Computed values

With RPBE ΔSCF on r2SCAN+rVV10 geometries, we obtain for a surface Ru atom (bonded to 9 Ru, and to Zn of the adsorbate; 1.2 Å below the adsorbate-free surface's top heavy atom) beside reacted ZnEt2 (split into C2H5Zn (on Ru) and C2H5 (on Ru)) on Ru(0001) slab with an ordered (2×2) overlayer of O adatoms in threefold hcp positions (¼ monolayer) (θ = 0.57 nm⁻²) (remark: its lab check passed, but had no case like this; other products may be lower) a core-level Ru 3d5/2 binding energy (from the Fermi level, calibrated to one measured line) of 279.47 eV and a core-level Ru 3d5/2 binding-energy shift (relative to the substrate's own line) of -0.52 eV.